clean copper (100) surface, ordered monolayer of the phosphonic acid C4H11O3P (R-PO(OH)2 → RPO3H* + ½ H2, R = butyl), 3.94 molecules per nm², 1 per cell
functional: rev-vdW-DF2
remark: not checked against measurements
grafting energy per molecule from the vapour onto the ungrafted surface (favourable when negative): -1.89 eV
areal reaction energy ΔE/A (uncoated surface and gas as reference, ΔE < 0 favorable): -7.4 eV/nm²
bare-substrate work function: 4.82 eV